At the optB86b-vdW on r²SCAN geometries level, Fe migration by the vacancy mechanism in RhAl (Pm-3m) (on Rh's site, paired with a vacancy of Rh) (remark: not checked against measurements) shows a solute–vacancy binding energy (positive = attractive) of -0.08 eV.